ZrTa2Si6 in C222, neutral Ta vacancy, 36-atom cell, from the pure elements | SCAN (remark: doubtful: it includes the strain energy of another functional's geometry) | E_f: 4.2 eV
trigonal ordered Mg0.125Zn0.875O in P3m1, neutral interstitial H atom, pure-element reservoirs, 48-atom supercell | DFT-PBEsol | E_f: 1.1 eV
monoclinic ordered Cd0.4Zn0.6S0.8Se0.2 in Cm, neutral Zn on the Cd site (site 2 of 2), pure-element reservoirs, 30-atom supercell | PBE+D2 (remark: doubtful: it includes the strain energy of another functional's geometry) | E_f: -0.5 eV
TaNbC2 in P3m1, neutral Ta-on-Nb antisite, 36-atom cell, from the pure elements | DFT-PBE (remark: doubtful: it includes the strain energy of another functional's geometry) | E_f: -0.1 eV